DFT results

## gaseous i-C3F7CN, name: heptafluoroisobutyronitrile
ωB97M-V//ωB97X-D3(BJ) results
remark: DFT may falsely share the charge between the ion's pieces
change in the cation's energy on relaxing from the neutral's geometry (the cation is much stretched): -0.87 eV

## gas-phase reaction RuH2(CO)4 → RuH(CO)4 + H
a collision-limit estimate on PBE0-D3(BJ) results
remark: not checked against measurements
log10 of an upper bound on the high-pressure rate constant in s⁻¹ at 200 °C: -14.9
log10 of an upper bound on the high-pressure rate constant in s⁻¹ at 300 °C: -9.3
log10 of an upper bound on the high-pressure rate constant in s⁻¹ at 400 °C: -5.3